Computed values

| compound | symmetry | method | density [g/cm³] | energy above competing phases [meV/atom] | cohesive energy [eV/atom] | experiment |
|---|---|---|---|---|---|---|
| orthorhombic Ag<sub>2</sub>MoO<sub>4</sub> (silver molybdate) | Pnnm | r2SCAN+rVV10 | 6.86 | 8 | 4.71 | Ag2MoO4 (Fd-3m): density = 6.18 g/cm³ |